| Compound | Symmetry | Case | Method | Remark | Result |
|---|---|---|---|---|---|
| amorphous ZrO2 film on amorphous SiO2 | - | O atom (bonded to 2 Si at 1.70 to 1.71 Å and 1 Zr at 2.36 Å; 1.4 Å into the amorphous SiO2 from the interface) in a stack | HSE06 ΔSCF | atoms' shifts narrowly missed their lab check; one small model of the interface; includes this model's interface dipole | core-level O 1s binding-energy shift (relative to the mean line inside the amorphous ZrO2) 2.28 eV |
| α-Al2O3 | R-3c | Ta on Al's site, charge +2, atom: O with 3 Al at 1.89 to 2.08 Å and 1 Ta at 1.91 Å, 1.9 Å from the defect | HSE06 ΔSCF on r2SCAN geometries | such values missed their lab check | core-level O 1s binding-energy shift (relative to the perfect crystal) 1.58 eV |
| rhombohedral LaAlO3 | R-3c | vacancy of La next to interstitial H, charge -2, atom: O with 2 Al at 1.87 Å and 3 La at 2.54 to 2.66 Å, 2.7 Å from the defect | r2SCAN ΔSCF | such values missed their lab check | core-level O 1s binding-energy shift (relative to the perfect crystal) -0.46 eV; initial-state part of the O 1s shift (relative to the perfect crystal) -0.55 eV; final-state (screening) part of the O 1s shift (relative to the perfect crystal) 0.09 eV |
| amorphous La2O3 film on amorphous SiO2 | - | O atom (bonded to 1 Si at 1.57 Å and 1 La at 2.34 Å with an angle of 120°; 1.3 Å into the amorphous SiO2 from the interface) in a stack | r2SCAN ΔSCF on HSE06 geometries | atoms' shifts narrowly missed their lab check; one small model of the interface; includes this model's interface dipole | core-level O 1s binding-energy shift (relative to the mean line inside the amorphous La2O3) 0.86 eV |